{"formula": "otherwise H-terminated Si(110)", "case": "band of the bend of SiH bonded to three Si (2 modes per cell) at the reacting site before the step SbH3(g) → SbH2* + H* (at two bonded surface atoms (bare Si and bare Si)), 1.3 nm² supercell", "xc": "rev-vdW-DF2", "remark": "not checked against measurements", "out-of-plane IR intensity per cell [km/mol]": 0.8}